DFT results

With DFT (PBEsol), we obtain for neutral Si_Te in a sheet of Si2Te (24-atom cell) (remark: doubtful) a work function of 4.08 eV.
With rev-vdW-DF2, we obtain for Nb_Cu in Ba2CuO3 (space group Immm, #71) (1 in 5) (remark: doubtful: it includes the strain energy of another functional's geometry) a substitutional energy of -3.23 eV.
With DFT-LDA, we obtain for neutral Ca_Rh in CaRh3O4 (space group Pm-3n, #223) (32-atom cell) an average DOS within approximately ±0.4 eV of the Fermi level of 0.823 states/eV per atom.
With r2SCAN meta-GGA, we obtain for the (010) surface plane of iron difluoride (FeF2) (space group Pbcn, #60) (11.5 Å film) (remark: not the ground state) a net magnetization of 1.33 μB per atom.
Calculations on TaIr (space group P4/mmm) with DFT (PBEsol) yield an average DOS within approximately ±0.2 eV of the Fermi level of 0.720 states/eV per atom, a mean magnitude of the group velocity on the Fermi surface of 6.494 10⁵ m/s, a polycrystalline shear modulus in the Voigt-Reuss-Hill approximation of 121.3 GPa, a Hill-averaged Young's modulus of 320.5 GPa, an elastic stiffness coefficient c11 of 491.0 GPa and an elastic stiffness coefficient c12 of 167.1 GPa.
With HSE06 hybrid DFT, we obtain for neutral C_i in Ta7Mo (space group P-1, #2) (32-atom cell) an average DOS within approximately ±0.4 eV of the Fermi level of 0.841 states/eV per atom.
With HISS, we obtain for a neutral Cd-on-Sn antisite (site 2 of 2) in CdSn3Se4 (space group R-3m) (32-atom cell) a calculated max. energy gap near E_F of 0.429 eV and a calculated energy separation between the highest filled and lowest empty states of 0.429 eV.
With MACE-MPA-0 (machine-learned potential), we obtain for Fe substituting for Rh (site 1 of 2) in NbRh (space group Pmma) (1 in 12) a substitutional energy of 1.05 eV.
With HSE06 hybrid DFT, we obtain for Lu4Hf3O12 (space group P-1, #2) a calculated electronic band gap of 6.17 eV.
With DFT (PBEsol), we obtain for the (101) Hf4MoGe3 surface (space group I4/mcm, #140) (9.3 Å film) a specific surface energy of 2.04 J m-2.
With HSE06 hybrid DFT, we obtain for neutral He_i in lutetium disilicate (Lu2Si2O7) (space group P21/c, #14) (44-atom cell, from the pure elements) a defect formation enthalpy ΔH_f of 0.82 eV.
With WC, we obtain for the (110) RbKNaSb surface (space group F-43m, #216) (11.5 Å film) a specific surface energy of 0.34 J m-2.
With mBEEF, we obtain for the (100) ZrNbSb surface (space group Pnma, #62) (14.7 Å film) (remark: doubtful: it includes the strain energy of another functional's geometry) a specific surface energy of 2.12 J m-2.
Calculations on CoPt2Ge4 (space group C2/m, #12) with r²SCAN+rVV10 yield an average DOS within approximately ±0.2 eV of the Fermi level of 0.309 states/eV per atom.
With MACE-MPA-0 (machine-learned potential), we obtain for the (110) Ir2PtNiAl4 surface (space group P4mm, #99) (8.3 Å film) a specific surface energy of 1.53 J m-2.
Calculations on Sn substituting for Bi in a sheet of CuZnBi (1 in 8) with HSE06 hybrid DFT (remark: doubtful: it includes the strain energy of another functional's geometry) yield a substitutional energy of 0.39 eV.
With rev-vdW-DF2, we obtain for a (10-10)-oriented slab of AuPd2InSn2 (about 12 Å thick (on the ordered crystal's own axes), with Bi for the outermost Sn) a work function of 4.32 eV.
Calculations on Ca_Sr (14-fold site) in Sr10Si10O (space group C2/m, #12) (1 in 20) with HSE06 hybrid DFT yield an average DOS within approximately ±0.4 eV of the Fermi level of 0.239 states/eV per atom.
Calculations on the (100) HgZnTe2 surface (space group Pmn21, #31) (8.9 Å film) with r2SCAN meta-GGA yield a calculated lowest direct band-gap energy E_dir of 1.424 eV.
With HSE06 hybrid DFT, we obtain for the (11-20) surface of KIrS2 (space group R-3m) (7.4 Å film) a calculated lowest direct band-gap energy E_dir of 1.413 eV.
Calculations on the (010) Pd4Te surface (space group Fdd2, #43) (6.6 Å film) with DFT (PBEsol) yield an average DOS within approximately ±0.2 eV of the Fermi level of 0.789 states/eV per atom.
Calculations on Hf_Eu in EuFe2Si2 (space group I4/mmm, #139) (1 in 5) with r2SCAN meta-GGA (remark: doubtful: it relaxed to a cell whose proportions differ from the given one's by over 8%) yield a substitutional energy of -0.21 eV.
Calculations on the (110) Hf3TiPd2 surface (space group P4mm, #99) (9.1 Å film) with SG4 yield a calculated electronic band gap of 0.00 eV.
Calculations on Mg2Sc3Cu (space group P4/mmm) with SevenNet-l3i5 (machine-learned potential) yield a bulk modulus of 53 GPa.
With HSE06 hybrid DFT, we obtain for the (001) surface of Sr8N4O (space group F-43m) (16.2 Å film) a work function of 2.59 eV.
Calculations on the (101) Ti5Rh4Pt surface (space group P4/mmm, #123) (11.4 Å film) with OFR2 yield a work function of 3.98 eV.
With DFT (PBEsol), we obtain for the (100) La2Cr2CSi2 surface (space group I4/mmm, #139) (6.0 Å film) a net magnetization of 0.26 μB per atom.
Calculations on an atomically thin sheet of Sn2TeSe6 (space group C2/m, #12) (2 layers) with vdW-DF-C09 yield a cleaving energy of 0.41 J m-2.
With r2SCAN meta-GGA, we obtain for the (010) TiTaMo4 surface (space group Cmmm, #65) (14.3 Å film) a mean nearest-neighbour (NN) spacing of 2.679 Å, a slab thickness between the outermost nuclei of 12.51 Å and a separation of the closest pair of atoms of 2.646 Å.
Calculations on Mo_W in WTi2SiC4 (space group P3m1, #156) (1 in 4) with DFT (PBEsol) yield an average DOS within approximately ±0.4 eV of the Fermi level of 0.347 states/eV per atom.
Calculations on neutral V_Zn in BeZnSn2As4 (space group I-42m, #121) (32-atom cell) with HSE06 hybrid DFT yield a calculated max. energy gap near E_F of 0.567 eV and a calculated energy separation between the highest filled and lowest empty states of 0.000 eV.
Calculations on Ba2Ag3GaAl4 (space group P-4m2) with HSE06 hybrid DFT yield a bulk modulus of 52 GPa.